PBEsol at r2SCAN's lattice gives the hydrogen–tin complex (H_{i}–Sn_{Ga}) in wurtzite GaN (charge state 0, Cs symmetry) a bond length H-Sn (at the defect, 72-site cell, one k-point) of 1.837 Å.